Calculated properties

crystal & symmetry & case & functional & remark & result \\
\hline
lithium niobate & R3c & LiNbO$_{3}$ prototype, [0001] compression, all other stresses zero & DFT-r2SCAN & - & E$_{strain}$ at 12% compressive strain 105.4 meV per atom; E$_{strain}$ at 14% compressive strain 144.8 meV per atom; E$_{strain}$ at 16% compressive strain 190.9 meV per atom \\
formation of the H⁺ fragment ion from gaseous SbHBr⁺ by neutral loss of SbBr & - & - & ωB97M-V//ωB97X-D3(BJ) & not checked against measurements & energy change on dissociation at 0 K 7.62 eV \\
TaF$_{5}$(H$_{2}$O)$_{2}$(aq) + F⁻ = TaF$_{6}$⁻ + 2 H$_{2}$O & - & - & ωB97M-V/C-PCM//B3LYP-D4 with no outer waters & the same calculation in ωB97M-V/SMD missed its lab check & base-10 logarithm of the binding constant K at 25 °C 33.2 \\
non-crystalline TiO$_{2}$ & - & one H2 molecule, single-cell bottleneck in a ring containing 5 titanium and 5 oxygen atoms, center-to-nearest-atom distance 1.83 Å in the pristine glass, closest approach 1.97 Å between H and O & PBE0-D3(BJ) on r2SCAN+rVV10 geometries & not checked against measurements; a learned potential made the glass; for the intact gas, which may also react with the glass & bottleneck energy of the easiest permeation path through the glass, relative to the permeant in vacuum 1.52 eV; diffusion energy barrier ΔE$_{diff}$ (top of the easiest pathway through the glass, with the lowest-energy site as zero) 1.38 eV \\